{"compound": "monoclinic Cr5Ba5O14", "space_group": "C2/m", "method": "r²SCAN+U", "net magnetization [μ_B/atom]": 0.00}